DFT results

BiSb3Te3S3 (Cm) was studied in r2SCAN+rVV10, where its gap slope with pressure equals -260 meV/GPa, its calculated gap slope with log volume equals 4.51 eV, its calculated least direct gap slope with log volume equals 4.51 eV and its hydrostatic bulk modulus equals 17.4 GPa.
Within r2SCAN+U, F$_{6}$MoSn (C2/m, no. 12) is found to have a gap slope with pressure of -284 meV/GPa, a calculated gap slope with log volume of 2.88 eV, a calculated least direct gap slope with log volume of 2.31 eV, a log moment slope with log volume of 0.01 and a hydrostatic bulk modulus of 10.1 GPa.
Within r2SCAN+rVV10, Al$_{2}$As$_{2}$Ba (P2$_{1}$/c, no. 14) is found to have a gap slope with pressure of 26.4 meV/GPa, a calculated gap slope with log volume of -1.17 eV, a calculated least direct gap slope with log volume of -1.41 eV and a hydrostatic bulk modulus of 44.2 GPa.
K$_{2}$P$_{2}$PdS$_{6}$ (Pnma, no. 62) was studied in r2SCAN+rVV10, where its gap slope with pressure equals -93.8 meV/GPa, its calculated gap slope with log volume equals 1.61 eV, its calculated least direct gap slope with log volume equals 1.61 eV and its hydrostatic bulk modulus equals 17.1 GPa.